We ran SCAN+rVV10 on a neutral Cl interstitial in LiBaInCl6 [No. 149] (27-atom supercell, referenced to the pure elements) (remark: doubtful: it includes the strain energy of another functional's geometry) and found that its formation energy E_f is 0.41 eV.
When a neutral Ni monovacancy in Y2IrNi [No. 225] (32-atom supercell, referenced to the pure elements) is calculated with HSE06 (remark: doubtful: it includes the strain energy of another functional's geometry), the formation energy E_f is 0.19 eV.
We ran GAM on a neutral Zn monovacancy in Rb2Zn2OS2 [No. 12] (28-atom supercell, referenced to the pure elements) (remark: doubtful: it includes the strain energy of another functional's geometry) and found that its formation energy E_f is 3.72 eV.
When a neutral B vacancy (site 2 of 2) in InAl2B2As5 [P1] (30-atom cell, from the pure elements) is calculated with r²SCAN, the formation energy E_f is 0.81 eV.
When neutral antisite Sn on the In sublattice (site 4 of 5) in MgIn12Sn3 [No. 123] (32-atom supercell, referenced to the pure elements) is calculated with r²SCAN (remark: doubtful: it includes the strain energy of another functional's geometry), the formation energy E_f is 0.21 eV.
We ran LDA on a neutral Sn monovacancy in kesterite Cu2ZnSnS4 (32-atom supercell, referenced to the pure elements) (remark: doubtful: it includes the strain energy of another functional's geometry) and found that its formation energy E_f is 3.69 eV.
When a neutral Sr monovacancy (12-fold site) in Sr3Mg2Au4Ga2 [No. 164] (33-atom supercell, referenced to the pure elements) is calculated with SevenNet-l3i5 (machine-learned potential), the formation energy E_f is 2.46 eV.
We ran HSE06 on a neutral In monovacancy (site 1 of 4) in In4Ga3AlP8 [No. 6] (32-atom supercell, referenced to the pure elements) (remark: doubtful: it includes the strain energy of another functional's geometry) and found that its formation energy E_f is 4.66 eV.
We ran PET-OMat-S (machine-learned potential) on a neutral As vacancy (3-fold site) in As3Se2 [R-3m] (35-atom cell, As-rich) (remark: doubtful: it includes the strain energy of another functional's geometry) and found that its formation energy E_f is 0.54 eV.
We ran HSE06+D3(BJ) on neutral O at an interstitial site in Sn3PtS4Se4 [No. 6] (24-atom supercell, referenced to the pure elements) (remark: doubtful: it includes the strain energy of another functional's geometry) and found that its formation energy E_f is -1.15 eV.
We ran mBEEF on a neutral O monovacancy (next to 2 Cd and 2 Zn) in MgCdZnO3 [No. 115] (48-atom supercell, referenced to the pure elements) (remark: doubtful: it includes the strain energy of another functional's geometry) and found that its formation energy E_f is 3.16 eV.
When neutral antisite Sn on the Ga sublattice in ZnGaSnSb3 [No. 44] (30-atom supercell, referenced to the pure elements) is calculated with SevenNet-l3i5 (machine-learned potential), the formation energy E_f is 0.35 eV.
We ran PBEsol on a neutral Sn monovacancy in Sr2InSn [No. 225] (32-atom supercell, referenced to the pure elements) (remark: doubtful) and found that its formation energy E_f is 1.63 eV.
When neutral antisite Pt on the Ti sublattice in TiPtSTe3 [No. 156] (24-atom supercell, referenced to the pure elements) is calculated with HSE06+D3(BJ) (remark: doubtful: it includes the strain energy of another functional's geometry), the formation energy E_f is 2.36 eV.
We ran r²SCAN on a neutral Hf vacancy (17-fold site) in Hf3Cu6Ga5 [C2/m] (28-atom cell, from the pure elements) and found that its formation energy E_f is 3.03 eV.
When a neutral Al monovacancy (14-fold site) in CaMn4Al8 [No. 71] (26-atom supercell, referenced to the pure elements) is calculated with PBEsol (remark: doubtful: it relaxed to a cell whose proportions differ from the given one's by over 8%), the formation energy E_f is 2.64 eV.
We ran r²SCAN on a neutral In monovacancy (site 1 of 2) in BaIn2Te4 [No. 125] (28-atom supercell, referenced to the pure elements) and found that its formation energy E_f is 3.27 eV.
We ran BEEF-vdW on neutral antisite Mn on the Pd sublattice (4-fold site) in Ca2MnPd3As4 [No. 115] (30-atom supercell, referenced to the pure elements) (remark: doubtful: it includes the strain energy of another functional's geometry) and found that its formation energy E_f is 0.92 eV.
When a neutral Ru monovacancy (site 1 of 4) in Nb3Ru7Ir2 [No. 115] (48-atom supercell, referenced to the pure elements) is calculated with r2SCAN+D3(BJ)-ATM, the formation energy E_f is 2.53 eV.
When neutral antisite Ta on the Al sublattice in Ta2WAl [No. 123] (32-atom supercell, referenced to the pure elements) is calculated with HSE06 (remark: doubtful: it includes the strain energy of another functional's geometry), the formation energy E_f is 0.54 eV.
We ran optPBE-vdW on a neutral Ni monovacancy (next to 4 Fe and 8 Ni) in FePd2Ni5 [No. 139] (32-atom supercell, referenced to the pure elements) (remark: doubtful: it includes the strain energy of another functional's geometry) and found that its formation energy E_f is 1.54 eV.
We ran HSE06+D3(BJ) on a neutral Se vacancy (site 2 of 3) in TaSn4S7Se3 [P3m1] (45-atom cell, from the pure elements) (remark: doubtful: it includes the strain energy of another functional's geometry) and found that its formation energy E_f is 1.73 eV.
When a neutral In monovacancy (3-fold site) in BaPtIn5 [No. 123] (28-atom supercell, referenced to the pure elements) is calculated with PBEsol, the formation energy E_f is 1.12 eV.
When a neutral Pd monovacancy (next to 2 Ca and 10 Pd) in CaPd7 [No. 225] (32-site supercell, μ_Pd at the Pd-rich limit) is calculated with HSE06 (remark: doubtful: it includes the strain energy of another functional's geometry), the formation energy E_f is 0.99 eV.
We ran MACE-MPA-0 (machine-learned potential) on a neutral In monovacancy (site 2 of 3) in CsIn5S8 [No. 12] (28-atom supercell, referenced to the pure elements) and found that its formation energy E_f is 3.37 eV.
When a neutral Sc monovacancy in MgSc2Au [No. 123] (32-atom supercell, referenced to the pure elements) is calculated with r²SCAN, the formation energy E_f is 1.52 eV.
We ran PBEsol on a neutral Pd monovacancy (site 3 of 3) in Pd5Sn [No. 65] (36-site supercell, μ_Pd at the Pd-rich limit) and found that its formation energy E_f is 1.34 eV.
When a neutral N monovacancy (next to 2 Al and 4 Sc) in YSc4AlN6 [No. 8] (24-atom supercell, referenced to the pure elements) is calculated with LDA (remark: doubtful: it includes the strain energy of another functional's geometry), the formation energy E_f is 3.76 eV.
When a neutral F interstitial in Rb2TcF6 [No. 164] (27-atom supercell, referenced to the pure elements) is calculated with N12 (remark: doubtful: it includes the strain energy of another functional's geometry), the formation energy E_f is -1.86 eV.
When a neutral Ga vacancy (4-fold site) in Ga2B5P6Sb [R3m] (42-atom cell, from the pure elements) is calculated with r²SCAN, the formation energy E_f is 2.13 eV.
We ran PET-MAD-S 1.6 (machine-learned potential) on a neutral S-on-Mo antisite (site 1 of 2) in WMo2SnS8 [P3m1] (36-atom cell, from the pure elements) (remark: doubtful: it includes the strain energy of another functional's geometry) and found that its formation energy E_f is 5.47 eV.
When a neutral Sb monovacancy (2-fold site) in Sb2SeTe2 [No. 62] (40-atom supercell, referenced to the pure elements) is calculated with PET-OMat-S (machine-learned potential), the formation energy E_f is 1.69 eV.